DFT results

formula, case, theory, remark, O 1s BE shift vs. mean O BE of the defect-free film [eV]
"InGaZnO4 (amorphous, low density, 5.24 g/cm³)", "O atom (neighbours Zn at 1.92 Å (which has 4 O), Zn at 2.01 Å (3 O), In at 2.07 Å (5 O), In at 2.42 Å (5 O)), no defects, quench #1", HSE06 ΔSCF on r2SCAN geometries, not checked against measurements; a learned potential made the glass, -0.41